Calculated properties

At the LDA (VWN) level, EuLiSF [No. 129] shows a net spin moment of 1.8 Bohr magnetons per atom.